First-principles data

[r2SCAN+SOC] lanthanum gold germanide (LaAuGe) (P63mc, no. 186), +1.5% biaxial strain in the (0001) plane, other dimensions held (remark: doubtful): near-Fermi-level density of states (DOS, window half-width ≈ 0.2 eV) = 0.179 states/eV per atom
[r2SCAN+rVV10] LaIrSi3 (I4mm): near-Fermi-level density of states (DOS, window half-width ≈ 0.2 eV) = 0.300 states/eV per atom
[PBEsol] tantalum vanadium nitride (TaVN) (P3m1, no. 156), on the lattice of TaNbN: near-Fermi-level density of states (DOS, window half-width ≈ 0.2 eV) = 0.497 states/eV per atom, mean Fermi velocity ⟨vF⟩ = 4.253 10⁵ m/s, direction-averaged ωp = 4.453 eV, Drude plasma frequency for light polarized in the basal plane = 4.366 eV, Drude ħω_p (c-axis component) = 4.621 eV, orientationally averaged ρλ figure of merit = 11.84 10⁻¹⁶ Ω m²
[PBE] Ta2Si (ditantalum silicide) (I4/mcm, no. 140): near-Fermi-level density of states (DOS, window half-width ≈ 0.2 eV) = 0.562 states/eV per atom
[PBE+rVV10L] 4H-Ag (P63/mmc): near-Fermi-level density of states (DOS, window half-width ≈ 0.2 eV) = 0.279 states/eV per atom, mean Fermi velocity ⟨vF⟩ = 13.45 10⁵ m/s
[WC] Cu3Au-type HfRh3, -3.6% biaxial strain in the (001) plane, other dimensions held: near-Fermi-level density of states (DOS, window half-width ≈ 0.2 eV) = 0.767 states/eV per atom, mean Fermi velocity ⟨vF⟩ = 4.845 10⁵ m/s
[PBEsol] hafnium ruthenium titanium nitride (HfRuTi2N4) (P4mm, no. 99): near-Fermi-level density of states (DOS, window half-width ≈ 0.2 eV) = 0.527 states/eV per atom
[LDA] PtCuAl2 intermetallic (P-6m2, no. 187): near-Fermi-level density of states (DOS, window half-width ≈ 0.2 eV) = 0.328 states/eV per atom